Task: estimate the r2SCAN on HSE06 geometries result for a nickel-on-hafnium substitution in monoclinic HfO₂ (charge +2, spin 1, about C1 symmetry, nucleus: Hf with 7 O at 2.01 to 2.28 Å, 4.04 Å from the atom with the most spin) (remark: a lower, rearranged state exists).
Answer: net spin on the atom (in its Voronoi cell) -0.013 electrons

Q: What does rev-vdW-DF2 on r2SCAN+rVV10 geometries give for the reaction Si-Si + H2O → Si-OH + H-Si of one molecule with one Si-Si bond in Si-rich a-SiN:H with 13 at.% H (Si₅₂N₅₆H₁₆ model) (attack at Si bearing 3 N and 1 Si, leaving Si bearing 3 N and 1 Si at 96°, 109° and 122° to the reacting bond, one 2.26 Å bond chosen for low transition-state energy) (remark: barely checked against measurements; the glass is a bond-switching model; probably about 0.2 eV too low, to judge by coupled cluster on molecules; the highest of 2 saddles)?
A: The transition-state energy (relative to the free gas and the empty glass) is 0.83 eV and the activation barrier (from the molecule's lowest state beside the bond) is 1.36 eV.